Calculated properties

[harmonic transition-state theory on rev-vdW-DF2] reaction Cu(acac)2* → Cu(CH3C(O)CHC(CH2)O)(acac)* + H* on Al-terminated θ-CuAl2(001) precovered with 2.7 CH3CH(CH2)CH3 per nm², 1.83 nm² cell, acac: acetylacetonate (remark: this method missed its lab check on clean surfaces' barriers; the surface itself rearranges; it may split as it lands; the search may have missed a lower arrangement of the layer; may be too fast, as any rise to the separated fragments isn't counted): log10 kf(200 °C) in s⁻¹ = 2.9, log10 kf(300 °C) in s⁻¹ = 4.5, log10 kf(400 °C) in s⁻¹ = 5.6
[ωB97M-V//ωB97X-D3(BJ)] gaseous InCl(AsH3), name: (arsine)chloroindium: energy change of the cation on relaxation from the neutral geometry = -0.60 eV, anion energy change on optimisation from the neutral molecule's geometry = -0.12 eV